Computed values

Formula, Symmetry, Case, Method, Result
strontium metatantalate (SrTa2O6), P-31m, "(10-11) surface, d_slab = 10.4 Å", r2SCAN+rVV10, conduction band minimum below the vacuum level 2.61 eV
Cs2Rb2TeSe, Imma, -, GGA-PBEsol, mean atomic volume 48.7 A^3/atom
LiCaGaN2, P21/c, -, HSE06 hybrid DFT, calculated electronic band gap 3.52 eV
Zr5In3 intermetallic, P6_3/mcm, -, GGA-PBEsol, density of states within about 0.4 eV of the Fermi energy 0.998 states/eV per atom
Ru2CoCuAl4 intermetallic, P4mm, "(110) surface, d_slab = 10.5 Å", GGA-PBEsol, magnetization M 0.02 μ_B/atom
LaNb2Al4, I4/mmm, "(100) surface, 3.5 Å film", SG4, density of states within about 0.2 eV of the Fermi energy 1.347 states/eV per atom
Sr2Au3Al6, P-62m, -, PET-OMAD-S (machine-learned potential), C44 34.09 GPa; VRH Poisson's ratio 0.315; longitudinal acoustic velocity (polycrystalline average) 4.035 km s⁻¹; transverse elastic wave velocity in the polycrystal 2.098 km s⁻¹; ΘD (elastic) 253.9 K
strontium iridium cobalt boride (SrIrCoB2), I-4m2, "(100) surface, d_slab = 7.5 Å", r2SCAN meta-GGA, surface energy σ 1.97 J m⁻²